GeO2 (amorphous), reaction Ge-O + NH3 → Ge-NH2 + H-O of one molecule with one Ge-O bond, at one 1.76 Å bond picked as typical, with the attacked Ge bonded to O at 1.76, O at 1.76, O at 1.76 and O at 1.77 Å, and the leaving O to 2 Ge at an angle of 126° to the bond, with the molecule beside it, before it reacts
functional: r²SCAN+rVV10
remark: a learned potential made the glass; other bonds change too
Bader charge of the attacked Ge: 2.49 e
Bader charge of the leaving O: -1.30 e
Bader charge of the molecule's N: -1.28 e
Bader charge of the transferred H: 0.48 e

GeS2 (amorphous), reaction Ge-S + H2 → Ge-H + H-S of one molecule with one Ge-S bond, transition structure for scission of a representative 2.22 Å bond in a 106° Ge–S–Ge bridge, target Ge bound to 4 S, departing S to 2 Ge
functional: r²SCAN+rVV10
remark: a learned potential made the glass
Bader charge of the attacked Ge: 1.42 e
Bader charge of the leaving S: -0.69 e
Bader charge of the molecule's attacking H: -0.25 e
Bader charge of the transferred H: 0.20 e